rev-vdW-DF2 predicts that the reaction Al(acac)(CH3)2* → Al(CH3)2* + acac* on Mo(110) (acac: acetylacetonate) (remark: this method missed its lab check) has an activation barrier from the adsorbed reactant of 0.40 eV and an energy of the transition state relative to the gas-phase reactant of -2.58 eV.
RPBE//rev-vdW-DF2 predicts that cyclo[C(CC)CCC(CH)CHCH]* → cyclo[C(C)CCC(CC)CHCH]* + H* on Ru(10-15) has an activation barrier from the adsorbed reactant of 0.90 eV.